CdTe/InSb on In0.75Al0.25Sb(110); HSE06 with spin–orbit coupling (remark: this method failed a lab check: barrier for electrons); electron barrier from CdTe into InSb: -0.397 eV
InGaAs (In content 37.5%)/In0.625Al0.1875Ga0.1875As heterojunction, (001) orientation, at the in-plane lattice constant of In0.375Al0.625As; HSE06 with spin–orbit coupling; electron barrier from In0.375Ga0.625As into In0.625Al0.1875Ga0.1875As: 0.102 eV; hole barrier from In0.375Ga0.625As into In0.625Al0.1875Ga0.1875As: 0.0473 eV; calculated band gap Eg of In0.375Ga0.625As: 0.726 eV; calculated band gap Eg of In0.625Al0.1875Ga0.1875As: 0.876 eV
KTaO3/Sr0.5Pb0.5Zr0.75Ge0.25O3 heterojunction, (001) orientation, at the in-plane lattice constant of SrSnO3; a dielectric-dependent hybrid with spin–orbit coupling (remark: this method failed a lab check: barrier for electrons); electron barrier from KTaO3 into Sr0.5Pb0.5Zr0.75Ge0.25O3: 1.35 eV
GaSb/InAs heterojunction, (001) orientation, at the in-plane lattice constant of InAs0.8125P0.1875; HSE06 with spin–orbit coupling; electron barrier from GaSb into InAs: -0.939 eV; hole barrier from GaSb into InAs: 0.610 eV; calculated band gap Eg of GaSb: 0.634 eV; calculated band gap Eg of InAs: 0.306 eV; vs lab value: the interface of GaSb with InAs: conduction band offset = 0.92 eV (in size), valence band offset = 0.5 eV (GaSb's edge is the higher)
Ge/SiGe (Ge content 81.25%) heterojunction, (110) orientation, at the in-plane lattice constant of Si0.5Ge0.5; HSE06 with spin–orbit coupling; electron barrier from Ge into Si0.1875Ge0.8125: 0.0294 eV; hole barrier from Ge into Si0.1875Ge0.8125: 0.198 eV; calculated band gap Eg of Ge: 0.548 eV; calculated band gap Eg of Si0.1875Ge0.8125: 0.776 eV
AlAsP (P content 43.75%)/GaAs heterojunction, (001) orientation, at the in-plane lattice constant of GaAs; HSE06 with spin–orbit coupling; electron barrier from AlAs0.5625P0.4375 into GaAs: 0.120 eV; hole barrier from AlAs0.5625P0.4375 into GaAs: -0.730 eV; calculated band gap Eg of AlAs0.5625P0.4375: 1.91 eV; calculated band gap Eg of GaAs: 1.30 eV
Y0.5Bi0.5LuO3/PbZr0.75Ti0.25O3 heterojunction, (001) orientation, at the in-plane lattice constant of CaZrO3; a dielectric-dependent hybrid with spin–orbit coupling (remark: this method failed a lab check: barrier for electrons); electron barrier from Y0.5Bi0.5LuO3 into PbZr0.75Ti0.25O3: -1.74 eV
AlAsP (P content 81.25%)/AlP heterojunction, (001) orientation, at the in-plane lattice constant of Al0.75Ga0.25P; HSE06 with spin–orbit coupling; electron barrier from AlAs0.1875P0.8125 into AlP: -0.00465 eV; hole barrier from AlAs0.1875P0.8125 into AlP: 0.175 eV; calculated band gap Eg of AlAs0.1875P0.8125: 2.07 eV; calculated band gap Eg of AlP: 2.24 eV
GaAsP (P content 12.5%)/GeSn (Sn content 6.25%) heterojunction, (110) orientation, at the in-plane lattice constant of Ge; HSE06 with spin–orbit coupling (remark: this method failed a lab check: barrier for electrons); electron barrier from GaAs0.875P0.125 into Ge0.9375Sn0.0625: -0.143 eV
In0.125Ga0.875As/In0.5Ga0.5As on In0.125Ga0.875As(001); HSE06 with spin–orbit coupling; electron barrier from In0.125Ga0.875As into In0.5Ga0.5As: -0.177 eV; hole barrier from In0.125Ga0.875As into In0.5Ga0.5As: -0.122 eV; calculated band gap Eg of In0.125Ga0.875As: 1.05 eV; calculated band gap Eg of In0.5Ga0.5As: 0.753 eV
Ge0.90625Sn0.09375/Si0.4375Ge0.4375Sn0.125 on Ge(110); HSE06 with spin–orbit coupling; electron barrier from Ge0.90625Sn0.09375 into Si0.4375Ge0.4375Sn0.125: 0.0365 eV; hole barrier from Ge0.90625Sn0.09375 into Si0.4375Ge0.4375Sn0.125: 0.344 eV; calculated band gap Eg of Ge0.90625Sn0.09375: 0.364 eV; calculated band gap Eg of Si0.4375Ge0.4375Sn0.125: 0.744 eV
Al0.6875Ga0.3125As/In0.1875Al0.5625Ga0.25As on GaAs0.5625P0.4375(110); HSE06 with spin–orbit coupling; electron barrier from Al0.6875Ga0.3125As into In0.1875Al0.5625Ga0.25As: -0.144 eV; hole barrier from Al0.6875Ga0.3125As into In0.1875Al0.5625Ga0.25As: -0.175 eV; calculated band gap Eg of Al0.6875Ga0.3125As: 1.71 eV; calculated band gap Eg of In0.1875Al0.5625Ga0.25As: 1.39 eV
Al0.9375Ga0.0625As/In0.5Al0.5As0.375P0.625 on Al0.75Ga0.25As(001); HSE06 with spin–orbit coupling; electron barrier from Al0.9375Ga0.0625As into In0.5Al0.5As0.375P0.625: 0.0777 eV; hole barrier from Al0.9375Ga0.0625As into In0.5Al0.5As0.375P0.625: -0.0464 eV; calculated band gap Eg of Al0.9375Ga0.0625As: 1.99 eV; calculated band gap Eg of In0.5Al0.5As0.375P0.625: 2.02 eV
Al0.9375Ga0.0625As0.125P0.875/GaAs heterojunction, (001) orientation, at the in-plane lattice constant of GaAs; HSE06 with spin–orbit coupling; electron barrier from Al0.9375Ga0.0625As0.125P0.875 into GaAs: 0.257 eV; hole barrier from Al0.9375Ga0.0625As0.125P0.875 into GaAs: -0.815 eV; calculated band gap Eg of Al0.9375Ga0.0625As0.125P0.875: 1.86 eV; calculated band gap Eg of GaAs: 1.30 eV
SiGe (Ge content 90.625%)/SiGe (Ge content 59.375%) heterojunction, (001) orientation, at the in-plane lattice constant of Ge; HSE06 with spin–orbit coupling; electron barrier from Si0.09375Ge0.90625 into Si0.40625Ge0.59375: -0.245 eV; hole barrier from Si0.09375Ge0.90625 into Si0.40625Ge0.59375: 0.178 eV; calculated band gap Eg of Si0.09375Ge0.90625: 0.776 eV; calculated band gap Eg of Si0.40625Ge0.59375: 0.710 eV
InGaAs (In content 62.5%)/GaAsSb (Sb content 62.5%) heterojunction, (110) orientation, at the in-plane lattice constant of InP; HSE06 with spin–orbit coupling; electron barrier from In0.625Ga0.375As into GaAs0.375Sb0.625: 0.568 eV; hole barrier from In0.625Ga0.375As into GaAs0.375Sb0.625: -0.476 eV; calculated band gap Eg of In0.625Ga0.375As: 0.553 eV; calculated band gap Eg of GaAs0.375Sb0.625: 0.645 eV
GaSb/GaAsSb (Sb content 75%) heterojunction, (001) orientation, at the in-plane lattice constant of GaSb; HSE06 with spin–orbit coupling; electron barrier from GaSb into GaAs0.25Sb0.75: -0.292 eV; hole barrier from GaSb into GaAs0.25Sb0.75: 0.0281 eV; calculated band gap Eg of GaSb: 0.589 eV; calculated band gap Eg of GaAs0.25Sb0.75: 0.325 eV
Cd0.25Mg0.75S0.4375Se0.5625/HgMgSe (Hg content 25%) heterojunction, (001) orientation, at the in-plane lattice constant of Hg0.25Mg0.75Se; HSE06 with spin–orbit coupling; electron barrier from Cd0.25Mg0.75S0.4375Se0.5625 into Hg0.25Mg0.75Se: -0.484 eV; calculated band gap Eg of Hg0.25Mg0.75Se: 2.11 eV
AlGaN (Al content 68.75%)/InAlN (In content 12.5%) heterojunction, (0001) orientation, at the in-plane lattice constant of AlN; HSE06 with spin–orbit coupling; electron barrier from Al0.6875Ga0.3125N into In0.125Al0.875N: -0.290 eV; calculated band gap Eg of Al0.6875Ga0.3125N: 4.80 eV; calculated band gap Eg of In0.125Al0.875N: 4.46 eV
In0.5Al0.125Ga0.375As0.6875P0.3125/InGaP (In content 87.5%) heterojunction, (001) orientation, at the in-plane lattice constant of In0.375Ga0.625As; HSE06 with spin–orbit coupling; electron barrier from In0.5Al0.125Ga0.375As0.6875P0.3125 into In0.875Ga0.125P: 0.0278 eV; hole barrier from In0.5Al0.125Ga0.375As0.6875P0.3125 into In0.875Ga0.125P: 0.285 eV; calculated band gap Eg of In0.5Al0.125Ga0.375As0.6875P0.3125: 1.14 eV; calculated band gap Eg of In0.875Ga0.125P: 1.45 eV
ZnO/MgZnO (Mg content 25%) heterojunction, (0001) orientation, at the in-plane lattice constant of GaN; HSE06 with spin–orbit coupling; electron barrier from ZnO into Mg0.25Zn0.75O: 0.338 eV; calculated band gap Eg of ZnO: 2.46 eV; calculated band gap Eg of Mg0.25Zn0.75O: 3.02 eV
CdTe/Hg0.625Cd0.375S0.125Te0.875 heterojunction, (001) orientation, at the in-plane lattice constant of CdTe; HSE06 with spin–orbit coupling; electron barrier from CdTe into Hg0.625Cd0.375S0.125Te0.875: -0.853 eV; hole barrier from CdTe into Hg0.625Cd0.375S0.125Te0.875: -0.280 eV; calculated band gap Eg of CdTe: 1.27 eV; calculated band gap Eg of Hg0.625Cd0.375S0.125Te0.875: 0.134 eV
β-(In0.125Ga0.875)2O3/β-Ga2O3 heterojunction, (−201) orientation, at the in-plane lattice constant of β-(In0.125Ga0.875)2O3; a dielectric-dependent hybrid with spin–orbit coupling; electron barrier from β-(In0.125Ga0.875)2O3 into β-Ga2O3: -0.0110 eV; calculated band gap Eg of β-(In0.125Ga0.875)2O3: 4.76 eV; calculated band gap Eg of β-Ga2O3: 4.80 eV
InGaSb (In content 18.75%)/In0.25Al0.75As0.125Sb0.875 heterojunction, (001) orientation, at the in-plane lattice constant of InAs0.875Sb0.125; HSE06 with spin–orbit coupling; electron barrier from In0.1875Ga0.8125Sb into In0.25Al0.75As0.125Sb0.875: 0.632 eV; hole barrier from In0.1875Ga0.8125Sb into In0.25Al0.75As0.125Sb0.875: 0.391 eV; calculated band gap Eg of In0.1875Ga0.8125Sb: 0.404 eV; calculated band gap Eg of In0.25Al0.75As0.125Sb0.875: 1.43 eV
GaAs0.75P0.25/Al0.1875Ga0.8125As on GaAs(001); HSE06 with spin–orbit coupling; electron barrier from GaAs0.75P0.25 into Al0.1875Ga0.8125As: -0.0128 eV; hole barrier from GaAs0.75P0.25 into Al0.1875Ga0.8125As: 0.0405 eV; calculated band gap Eg of GaAs0.75P0.25: 1.51 eV; calculated band gap Eg of Al0.1875Ga0.8125As: 1.53 eV
AlGaN (Al content 62.5%)/AlN heterojunction, (0001) orientation, at the in-plane lattice constant of AlN; HSE06 with spin–orbit coupling; electron barrier from Al0.625Ga0.375N into AlN: 0.644 eV; calculated band gap Eg of Al0.625Ga0.375N: 4.69 eV; calculated band gap Eg of AlN: 5.64 eV
In0.125Al0.5625Ga0.3125N/InGaN (In content 18.75%) heterojunction, (0001) orientation, at the in-plane lattice constant of ZnO; HSE06 with spin–orbit coupling; electron barrier from In0.125Al0.5625Ga0.3125N into In0.1875Ga0.8125N: -0.746 eV; calculated band gap Eg of In0.125Al0.5625Ga0.3125N: 3.61 eV
InAlAs (In content 62.5%)/In0.25Al0.6875Ga0.0625As heterojunction, (001) orientation, at the in-plane lattice constant of AlAs0.875Sb0.125; HSE06 with spin–orbit coupling; electron barrier from In0.625Al0.375As into In0.25Al0.6875Ga0.0625As: 0.448 eV; hole barrier from In0.625Al0.375As into In0.25Al0.6875Ga0.0625As: 0.280 eV; calculated band gap Eg of In0.625Al0.375As: 1.19 eV; calculated band gap Eg of In0.25Al0.6875Ga0.0625As: 1.92 eV
Ge/Si0.5Ge0.5 on Ge(001); HSE06 with spin–orbit coupling; electron barrier from Ge into Si0.5Ge0.5: -0.338 eV; hole barrier from Ge into Si0.5Ge0.5: 0.290 eV; calculated band gap Eg of Ge: 0.716 eV; calculated band gap Eg of Si0.5Ge0.5: 0.668 eV
GaAsSb (Sb content 43.75%)/In0.125Al0.125Ga0.75As heterojunction, (001) orientation, at the in-plane lattice constant of GaAs; HSE06 with spin–orbit coupling; electron barrier from GaAs0.5625Sb0.4375 into In0.125Al0.125Ga0.75As: -0.181 eV; hole barrier from GaAs0.5625Sb0.4375 into In0.125Al0.125Ga0.75As: 0.595 eV; calculated band gap Eg of GaAs0.5625Sb0.4375: 0.866 eV; calculated band gap Eg of In0.125Al0.125Ga0.75As: 1.28 eV
In0.4375Al0.4375Ga0.125P/GaAsP (P content 62.5%) heterojunction, (001) orientation, at the in-plane lattice constant of GaAs; HSE06 with spin–orbit coupling; electron barrier from In0.4375Al0.4375Ga0.125P into GaAs0.375P0.625: 0.0727 eV; hole barrier from In0.4375Al0.4375Ga0.125P into GaAs0.375P0.625: -0.555 eV; calculated band gap Eg of In0.4375Al0.4375Ga0.125P: 2.16 eV; calculated band gap Eg of GaAs0.375P0.625: 1.68 eV
InP/Zn0.625Cd0.375S0.0625Se0.9375 on InP(110); HSE06 with spin–orbit coupling (remark: this method failed a lab check: barrier for electrons); electron barrier from InP into Zn0.625Cd0.375S0.0625Se0.9375: -0.0274 eV